{"formula": "perovskite (SrTiO3)_4 containing 1 substitutional Mg at Sr positions", "case": "stress-free, space group Pm, pseudocubic axes a ≤ b ≤ c", "xc": "PBEsol", "remark": "the same calculation in r2SCAN+rVV10 missed its lab check; the cell is polar, so this may be a frozen ferroelectric's response; omits the quantum motion that keeps real SrTiO3 non-polar", "soft-mode frequency along a [cm-1]": 97, "soft-mode frequency along b [cm-1]": 95, "soft-mode frequency along c [cm-1]": 158, "soft-mode share of the ionic permittivity along a": 0.17, "soft-mode share of the ionic permittivity along b": 0.42, "soft-mode share of the ionic permittivity along c": 0.13}
{"formula": "perovskite (BaTiO3)_8 containing 7 substitutional Ca at Ba positions", "case": "single SQS cell, stress σ = 0, SG Pm, pseudocubic setting with a ≤ b ≤ c", "xc": "LDA", "remark": "the same calculation in r2SCAN+rVV10 missed its lab check; the cell is polar, so this may be a frozen ferroelectric's response", "soft-mode frequency along a [cm-1]": 58, "soft-mode frequency along b [cm-1]": 61, "soft-mode frequency along c [cm-1]": 61, "soft-mode share of the ionic permittivity along a": 0.65, "soft-mode share of the ionic permittivity along b": 0.22, "soft-mode share of the ionic permittivity along c": 0.18}
{"formula": "BaSnO3 (perovskite)", "case": "epitaxial (110) film, 0% in-plane biaxial strain, C2/m symmetry, axes a_pc ≤ b_pc", "xc": "PBEsol", "remark": "the same calculation in r2SCAN+rVV10 missed its lab check; its symmetry isn't settled; r2SCAN+rVV10 missed a lab check of how strain shifts anatase's soft mode", "soft-mode frequency along a [cm-1]": 123, "soft-mode frequency along b [cm-1]": 123, "soft-mode frequency along c [cm-1]": 124}
{"formula": "a (001) superlattice of rutile TiO2 and GeO2", "case": "2 and 2 cation planes in turn, stress-free, space group P-421m, the ideal rutile cell's axes a ≤ b", "xc": "r2SCAN+rVV10", "remark": "this method missed its lab check; undoped rutile TiO2 comes out much too soft", "soft-mode frequency along a [cm-1]": 83, "soft-mode frequency along b [cm-1]": 83, "soft-mode frequency along c [cm-1]": 365, "soft-mode share of the ionic permittivity along a": 0.81, "soft-mode share of the ionic permittivity along b": 0.81, "soft-mode share of the ionic permittivity along c": 0.97}
{"formula": "rutile cell of 8 TiO2 formula units with 1 Ti replaced with Sr and 2 H inserted interstitially", "case": "lowest in energy of the arrangements tried, relaxed to σ_ij = 0, Cm space group, indexed on the ideal rutile cell with a ≤ b", "xc": "PBEsol", "remark": "the same calculation in r2SCAN+rVV10 missed its lab check; the rutile cell is partly reconstructed; functionals disagree on how polar it is; undoped rutile TiO2 comes out much too soft", "soft-mode frequency along a [cm-1]": 61, "soft-mode frequency along b [cm-1]": 90, "soft-mode frequency along c [cm-1]": 223, "soft-mode share of the ionic permittivity along a": 0.16, "soft-mode share of the ionic permittivity along b": 0.11, "soft-mode share of the ionic permittivity along c": 0.14}
{"formula": "Be-doped rock-salt MgO (4 Be replacing Mg in 16 formula units)", "case": "epitaxial (001) film, in-plane biaxial strain of -2%, single quasirandom supercell with P1 symmetry, a ≤ b in pseudocubic notation", "xc": "r2SCAN+rVV10", "remark": "this method missed its lab check; r2SCAN+rVV10 missed a lab check of how strain shifts anatase's soft mode", "soft-mode frequency along a [cm-1]": 410, "soft-mode frequency along b [cm-1]": 410, "soft-mode frequency along c [cm-1]": 259, "soft-mode share of the ionic permittivity along a": 0.12, "soft-mode share of the ionic permittivity along b": 0.11, "soft-mode share of the ionic permittivity along c": 0.09}
{"formula": "NaCl-type BaO", "case": "stress-free, space group Fm-3m, pseudocubic axes a ≤ b ≤ c", "xc": "r2SCAN+rVV10", "remark": "this method missed its lab check; the soft mode is very sensitive to the pseudopotentials", "soft-mode frequency along a [cm-1]": 113, "soft-mode frequency along b [cm-1]": 113, "soft-mode frequency along c [cm-1]": 113, "soft-mode share of the ionic permittivity along a": 1, "soft-mode share of the ionic permittivity along b": 1, "soft-mode share of the ionic permittivity along c": 1}
{"formula": "perovskite-type SrTiO3 in which indium replaces 1 of the titanium atoms and fluorine replaces 1 of the oxygen atoms in 4 formula units", "case": "most favorable arrangement found, cell and ions relaxed, space group P1, referred to pseudo-cubic axes a ≤ b ≤ c", "xc": "LDA", "remark": "the same calculation in r2SCAN+rVV10 missed its lab check; the cell is polar, so this may be a frozen ferroelectric's response; omits the quantum motion that keeps real SrTiO3 non-polar", "soft-mode frequency along a [cm-1]": 97, "soft-mode frequency along b [cm-1]": 100, "soft-mode frequency along c [cm-1]": 51, "soft-mode share of the ionic permittivity along a": 0.11, "soft-mode share of the ionic permittivity along b": 0.14, "soft-mode share of the ionic permittivity along c": 0.11}
{"formula": "rutile-type TiO2", "case": "(100) film strained 50% of the way to the lattice of MoO2, space group Pnnm, the ideal rutile cell's axes", "xc": "LDA", "remark": "the same calculation in r2SCAN+rVV10 missed its lab check; r2SCAN+rVV10 missed a lab check of how strain shifts anatase's soft mode; undoped rutile TiO2 comes out much too soft", "soft-mode frequency along a [cm-1]": 146, "soft-mode frequency along b [cm-1]": 125, "soft-mode frequency along c [cm-1]": 158, "soft-mode share of the ionic permittivity along a": 0.96, "soft-mode share of the ionic permittivity along b": 0.98, "soft-mode share of the ionic permittivity along c": 1}
{"formula": "perovskite-type SrHfO3 in which magnesium replaces 1 of the hafnium atoms and lanthanum replaces 2 of the strontium atoms in 8 formula units", "case": "most favorable arrangement found, cell and ions relaxed, space group P1, referred to pseudo-cubic axes a ≤ b ≤ c", "xc": "r2SCAN+rVV10", "remark": "this method missed its lab check", "soft-mode frequency along a [cm-1]": 226, "soft-mode frequency along b [cm-1]": 148, "soft-mode frequency along c [cm-1]": 220, "soft-mode share of the ionic permittivity along a": 0.12, "soft-mode share of the ionic permittivity along b": 0.10, "soft-mode share of the ionic permittivity along c": 0.09}
{"formula": "Ge-alloyed anatase TiO2 with 1 Ge on the Ti sublattice per 16 formula units", "case": "P-4m2 symmetry, no external stress, undistorted anatase cell axes, a ≤ b", "xc": "r2SCAN+rVV10", "remark": "this method missed its lab check", "soft-mode frequency along a [cm-1]": 254, "soft-mode frequency along b [cm-1]": 254, "soft-mode frequency along c [cm-1]": 336, "soft-mode share of the ionic permittivity along a": 0.64, "soft-mode share of the ionic permittivity along b": 0.64, "soft-mode share of the ionic permittivity along c": 0.20}
{"formula": "RP Ba3Hf2O7", "case": "fully relaxed, space group I4/mmm, axes of the ideal Ruddlesden-Popper cell with a ≤ b", "xc": "r2SCAN+rVV10", "remark": "this method missed its lab check", "soft-mode frequency along a [cm-1]": 113, "soft-mode frequency along b [cm-1]": 113, "soft-mode frequency along c [cm-1]": 131, "soft-mode share of the ionic permittivity along a": 0.18, "soft-mode share of the ionic permittivity along b": 0.18, "soft-mode share of the ionic permittivity along c": 0.23}